{"compound": "Li2CuO2", "space_group": "Immm", "method": "hybrid DFT (HSE06)", "calculated minimum direct energy gap [eV]": 3.96}
{"compound": "rhombohedral Ho2S3 (holmium sulfide)", "space_group": "R-3", "method": "hybrid DFT (HSE06)", "remark": "4f levels left out", "calculated electronic band gap [eV]": 3.2, "experimental value": "Ho2S3 (monoclinic, P21/m): band gap 2.58 eV"}